When Tl3Co2Cl8 [C2/m] is calculated with r2SCAN+U+rVV10, the formation enthalpy is -0.98 eV atom⁻¹. When Hf2FeIr2CuGa2 [P-4m2] is calculated with r2SCAN, the shear modulus is 48.8 GPa, the modulus of elasticity in tension is 134 GPa, the Poisson's coefficient ν is 0.38, the density is 13.7 g/cm3, the modulus of hydrostatic compression is 180 GPa and the universal elastic anisotropy (AU) is 1.6.